DFT results

Crystal & Space group & Case & Functional & Result \\
\hline
GeSb2Se4 & - & sheet, -1% biaxial strain in its plane & rev-vdW-DF2 & strain energy 1.745 meV/atom; mean in-plane stress (σxx + σyy)/2 (negative in compression) -1.225 N/m \\
monoclinic TiPdSi2 & P2_1/m & +2.4% biaxial strain in the (100) plane & PET-OMAD-S (machine-learned potential) & strain energy 0.403 meV/atom; average in-plane normal stress (+ tensile, − compressive) 0.619 GPa \\